{"compound": "MnSO4", "space_group": "Cmcm", "system": "ε_biax = -1.2% in the (001) plane", "method": "optB86b-vdW", "magnetization M [μ_B/atom]": 0.83}
{"compound": "MnFeNi4Ga2 intermetallic", "space_group": "P4/mmm", "method": "MGGAC", "magnetization M [μ_B/atom]": 1.12}
{"compound": "ScMnPb intermetallic", "space_group": "P4/nmm", "method": "MS-PBEl", "magnetization M [μ_B/atom]": 1.18}
{"compound": "MnCo2Mg3 intermetallic", "space_group": "P4/mmm", "method": "DFT-PBEsol", "magnetization M [μ_B/atom]": 0.69}
{"compound": "copper silver iridium bromide CuAgIrBr6", "space_group": "R3", "system": "+2.4% biaxial strain in (0001), no Poisson relaxation", "method": "rVV10", "remark": "doubtful: the smearing may have much effect on the result", "magnetization M [μ_B/atom]": 0.10}
{"compound": "TiW2TaCo8 intermetallic", "space_group": "P3m1", "method": "DFT-PBEsol", "magnetization M [μ_B/atom]": 0.16}
{"compound": "Co8Fe4Si3Ge", "space_group": "Pm-3m", "method": "optB88-vdW+SOC", "magnetization M [μ_B/atom]": 1.29}
{"compound": "Sc2Ru3Co intermetallic", "space_group": "R-3m", "method": "hybrid DFT (HSE06)", "magnetization M [μ_B/atom]": 0.12}